1. monoclinic C16H6Cl2N4 (space group P21/c, no. 14), at 4 GPa: r2SCAN hole conductivity effective mass (directional harmonic mean) 1.796 mₑ
2. hexagonal K2NaP (space group P63/mmc, no. 194): BLYP+D3(BJ) calculated minimum direct energy gap 0.774 eV